First-principles data

compound	system	theory	remark	result
Au at the coincidence interface of Mo(110) with TiN(001)	one solute atom per 0.84 nm², matched at 12:10 surface cells, rotated by 26.2°, TiN strained by -1.9% and -4.1%	RPBE	the same calculation in r2SCAN missed its lab check; an idealized interface, with no sites tried inside the TiN; the fracture surfaces are metastable	Rice-Wang change in work of separation per solute atom, solute on the Mo fracture surface (negative if embrittling) -1.27 eV
interfacial Rh in the Cu(111)/bcc-Ta(110) coincidence-lattice supercell	one solute atom per 0.78 nm², with Ta strained 3.1% and -2.7% to fit a 14:10 surface-cell match at 10.2° rotation	DFT (PBEsol)	the same calculation in r2SCAN missed its lab check; an idealized interface, with no sites tried inside the Ta; the conductor would break within itself first	Rice-Wang change in work of separation per solute atom, solute on the Cu fracture surface (negative if embrittling) 0.99 eV
Sn substituting for W at the (112)[1-10] symmetric tilt grain boundary in C11b WSi2	one solute atom per 0.82 nm²	RPBE	not checked against measurements	Rice-Wang strengthening energy per solute atom (positive = strengthening, negative = embrittling), solute in its most stable site on either fracture surface -3.11 eV
interstitial B at the IrAl(110)/Ta-terminated WC-type TaN(0001) interface	1 solute per 1.14 nm², 9:16 surface unit cell match, twist angle 5.9°, TaN strain -0.4% and -4.2%	DFT (PBEsol)	the same calculation in r2SCAN missed its lab check; an idealized interface, with no sites tried inside the TaN; the conductor would break within itself first	Rice-Wang ΔW<sub>sep</sub> per solute, solute retained on the cleaved TaN surface (< 0 embrittling) 0.54 eV
fcc Cu Σ7 (321)[-111] symmetrical tilt boundary containing F	one impurity atom per 0.96 nm²	RPBE	only its sign in r2SCAN was checked against measurements	Rice-Wang strengthening energy per solute atom (positive = strengthening, negative = embrittling), solute left at its as-cleaved site -1.64 eV
Bi at a Σ3(110) twist GB in bcc Mo	one impurity atom per 0.84 nm²	DFT (r2SCAN)	only its sign was checked against measurements	Rice-Wang strengthening energy per solute atom (positive = strengthening, negative = embrittling), solute in its most stable site on either fracture surface -3.83 eV; segregation-induced change in ideal work of fracture per unit area, solute at its most stable site on either fracture surface -0.73 J m-2
Al at the coincidence boundary between Ru (0001) and TiN (001)	1 solute per 1.01 nm², 16:11 surface unit cell match, twist angle 4.3°, TiN strain 3.1% and -0.2%	DFT (PBEsol)	the same calculation in r2SCAN missed its lab check; an idealized interface, with no sites tried inside the TiN	Rice-Wang change in work of separation per solute atom, solute on the Ru fracture surface (negative if embrittling) -0.49 eV
Cl atom replacing Si at the coincident-lattice interface between orthorhombic Pnma NiSi(010) and TaN(0001) of WC structure type with Ta termination	1 solute per 1.42 nm², 5:19 surface unit cell match, twist angle 7.4°, TaN strain 3.5% and -3%	DFT (PBEsol)	the same calculation in r2SCAN missed its lab check; an idealized interface, with no sites tried inside the TaN; the conductor would break within itself first	Rice-Wang ΔW<sub>sep</sub> per solute, solute retained on the cleaved TaN surface (< 0 embrittling) -4.09 eV
Sc at the coincidence interface of Cu(111) with N-terminated TiN(111)	one solute atom per 0.66 nm², matched at 4:3 surface cells, rotated by 30°, TiN strained by -2.4% and -2.4%	DFT (PBEsol)	the same calculation in r2SCAN missed its lab check; an idealized interface, with no sites tried inside the TiN; the two sides sheared, so it depends on the coverage	Rice-Wang ΔW<sub>sep</sub> per solute, solute retained on the cleaved TiN surface (< 0 embrittling) -2.29 eV
fcc Al symmetric tilt Σ5 (310)/[001] GB with H solute	one impurity atom per 1.01 nm²	DFT (PBEsol)	only its sign in r2SCAN was checked against measurements	Rice-Wang strengthening energy per solute atom (positive = strengthening, negative = embrittling), solute in its most stable site on either fracture surface -0.40 eV
O substituting for N at the Σ13 (510)[001] symmetric tilt grain boundary in rock-salt TiN	one impurity atom per 0.91 nm²	DFT (PBEsol)	not checked against measurements	Rice-Wang strengthening energy per solute atom (positive = strengthening, negative = embrittling), solute left at its as-cleaved site 0.11 eV
C at the Σ11 (332)[1-10] symmetric tilt grain boundary in bcc W	one impurity atom per 0.94 nm²	RPBE	only its sign in r2SCAN was checked against measurements	Rice-Wang strengthening energy per solute atom (positive = strengthening, negative = embrittling), solute in its most stable site on either fracture surface 0.62 eV
Mo at the coincidence interface of Rh(111) with N-terminated wurtzite AlN(000-1)	one solute atom per 0.75 nm², matched at 4:3 surface cells, rotated by 30°, AlN strained by -0.1% and -0.1%	DFT (PBEsol)	the same calculation in r2SCAN missed its lab check; an idealized interface, with no sites tried inside the AlN; includes a transfer of charge that parted faces wouldn't have	Rice-Wang ΔW<sub>sep</sub> per solute, solute retained on the cleaved AlN surface (< 0 embrittling) -1.43 eV
Ag on the Co site at the CSL interface between Si-terminated CoSi<sub>2</sub>(111) and β-Si<sub>3</sub>N<sub>4</sub>(0001)	1 solute per 0.49 nm², 4:1 surface unit cell match, twist angle 0°, Si<sub>3</sub>N<sub>4</sub> strain -1.2% and -1.2%	DFT (r2SCAN)	this method missed its lab check; an idealized interface, with no sites tried inside the Si3N4; depends on the coverage, as the cell is narrow; the fracture surfaces are metastable	Rice-Wang ΔW<sub>sep</sub> per solute, solute retained on the cleaved CoSi<sub>2</sub> surface (< 0 embrittling) -0.49 eV; change in interfacial work of separation ΔW<sub>sep</sub> per area, solute on the CoSi<sub>2</sub> side after fracture -0.16 J m-2
Cl-on-Mo substitution at the tetragonal-MoSi<sub>2</sub>(110)/TiN(001) coincidence interface	1 solute per 1.06 nm², 6:12 surface unit cell match, twist angle 1.7°, TiN strain 2.7% and -3.8%	DFT (r2SCAN)	this method missed its lab check; an idealized interface, with no sites tried inside the TiN; a lower, rearranged form on a fracture surface isn't counted	Rice-Wang ΔW<sub>sep</sub> per solute, solute retained on the cleaved MoSi<sub>2</sub> surface (< 0 embrittling) -2.00 eV; change in interfacial work of separation ΔW<sub>sep</sub> per area, solute on the MoSi<sub>2</sub> side after fracture -0.30 J m-2
interstitial F at the coincidence interface of Si-terminated NiSi2(111) with O-terminated α-quartz SiO2(0001)	1 solute per 0.88 nm², 7:4 surface unit cell match, twist angle 19.1°, SiO<sub>2</sub> strain 2.4% and 2.4%	RPBE	the same calculation in r2SCAN missed its lab check; an idealized interface, with no sites tried inside the SiO2; the partner has distorted; the conductor would break within itself first; the bare oxygen-rich face may have a lower form	Rice-Wang ΔW<sub>sep</sub> per solute, solute retained on the cleaved NiSi<sub>2</sub> surface (< 0 embrittling) -0.11 eV